Calculated properties

At the HSE06@PBE level, ordered MgSn0.5Ge0.5O3 (space group R3) shows a calculated smallest direct gap of 5.269 eV.
According to PBE0@PBE, InGaAlP3 (space group Cm) (-1% strain applied along the [010] axis) has a calculated smallest direct gap of 3.002 eV.